Task: estimate the GGA-PBEsol result for Cu4GeSe8SnZn2 [Amm2].
Answer: Cu2ZnSnSe4–Cu2ZnGeSe4 mixing energy (I-42m endmembers as reference) 3.139 meV/atom